Simulation summary

## h-boron nitride (P63/mmc)
r2SCAN+rVV10 results
modulus of rigidity (G): 100 GPa
modulus of elasticity: 245 GPa
lab value: Young's modulus = 33.78 GPa (hexagonal, ceramic, 298 K, hot-pressed, perpendicular to pressing); BN (cubic (c-BN), F-43m): shear modulus = 405 GPa

## Pt11Te13 (P3m1)
r2SCAN+rVV10 results
ΔHf: -0.4 eV per atom

## La4O4NF (P2/m)
r2SCAN results
total magnetic moment per atom: 0.0 Bohr magnetons per atom

## RbNaLiCuTe2 (P-4m2), (001) slab
HSE06, as a correction to r2SCAN+rVV10 results
HSE06 ionisation potential (IP): 1.76 eV
electron affinity χ of the lowest-energy surface calculated with HSE06: -0.42 eV

## Ba3GeO (Cmcm)
PBEsol results
modulus of rigidity (G): 17 GPa
modulus of elasticity: 43 GPa

## 8H-silicon carbide, (11-20) slab
band alignment in G0W0 (on r2SCAN's bands) results
IP (G0W0): 7.06 eV
conduction-band margin for H₂ generation at pH 7 from one-shot GW: -0.02 eV
G0W0 driving force for oxygen evolution at pH 7: 1.81 eV
limiting driving force for water splitting at pH 7 on the most stable surface (G0W0): -0.02 eV
lab value: SiC (phase not stated): ionisation energy = 6.5 eV (approximate value)

## Cu16Mg7PtSi8Se24S8 (Cm)
r2SCANh results
volume per atom: 21 Å^3/atom

## TlAgMgCdSe4 (I-4), (100) slab
r2SCAN results
E_surf: 0.5 J/m2

## ScHf5N3 (C2/m), (20-1) slab
r2SCAN results
E_surf: 2.2 J/m2

## ZnInAsTe (Cc)
r2SCAN+rVV10 results
ΔHf: -0.4 eV per atom

## SrPtTe (P213)
r2SCAN results
ΔHf: -1.1 eV per atom

## Zn2Ni11O13 (Immm)
HSE06 results
ΔHf: -1.5 eV per atom